- Ir(111) with a quarter monolayer of O adsorbed at fcc hollows in a (2×2) pattern, C atom (bonded to H and 2 O) of intact adsorbed HCOOH, surface coverage 0.98 nm⁻²: r2SCAN ΔSCF on r2SCAN+rVV10 geometries (remark: not checked against measurements) C 1s core-level shift relative to C bonded to H and 2 O in gas-phase HCOOH, with the work function of the adsorbate-free surface added -2.45 eV, initial-state part of the C 1s shift (relative to C bonded to H and 2 O in gaseous HCOOH, after adding the adsorbate-free surface's work function) 1.61 eV, final-state (screening) part of the C 1s shift (relative to C bonded to H and 2 O in gaseous HCOOH, after adding the adsorbate-free surface's work function) -4.06 eV
- adsorbed Al cluster of size n = 3 on an isolated MoS2 monolayer with a 1/16 fraction of S vacancies in its top S plane, most stable configuration found, no reaction with the surface: r2SCAN+rVV10 (remark: this method missed its lab check; each separated part has a vacancy of its own; a much lower form may have been missed; the flat form isn't level) energy gain per atom on clustering of isolated adatoms (positive if clustering is favourable) 0.00 eV, energy to remove one atom from the cluster as an isolated adatom -0.27 eV
- substitutional Mg atom in the top layer of Ti(0001): RPBE on rescaled rev-vdW-DF2 geometries (remark: the same calculation in rev-vdW-DF2 missed its lab check on pure metals; magnetic, but relaxed without spin; run without spin, though it may be magnetic; reference state: magnetic, but relaxed without spin) solute segregation energy (zero at the corresponding site 4.5 Å deep, negative where this site is more stable) -0.79 eV
- gaseous Nb(NEt2)2⁺, triplet, rearranged, cation of: bis(diethylamido)niobium: ωB97X-D3(BJ) zero-point energy correction 7.616 eV
- gaseous Fe(CO)4(NCMe), name: (acetonitrile)tetracarbonyliron: ωB97M-V//ωB97X-D3(BJ) (remark: not checked against measurements) anion VDE (anion is a weakly bound complex of fragments) 3.05 eV
- gaseous Ir(hfac)(C2H4)⁻, doublet, anion of: (ethylene)(hexafluoroacetylacetonato)iridium: ωB97X-D3(BJ) minimum center–ligand bond length r(Ir–O) 2.095 Å, maximum centre-to-ligand Ir–O distance 2.137 Å, minimum center–ligand bond length r(Ir–C) 2.032 Å, maximum centre-to-ligand Ir–C distance 2.042 Å, smallest C2H4-Ir-O angle 117 degrees, largest C2H4-Ir-O angle 155 degrees
- Ni monomer on bare NiAl(110): transition-state theory on r2SCAN+rVV10 (remark: this method missed its lab check on barriers) single-path hopping rate in the most favourable direction at 25 °C 280000 s⁻¹, single-path hopping rate in the most favourable direction at 100 °C 7.6e+06 s⁻¹, single-path hopping rate in the most favourable direction at 250 °C 3.3e+08 s⁻¹, single-path hopping rate in the most favourable direction at 400 °C 2.6e+09 s⁻¹
- reaction Ti(NH2)CpCl2* + H* → Ti(NH2)CpCl* + HCl* on N/Ti-terminated TiN(100): rev-vdW-DF2 (remark: this method missed its lab check; only an estimate, as no saddle converged; a reactant or product has no intact minimum) activation barrier with respect to the separately adsorbed reactants 2.64 eV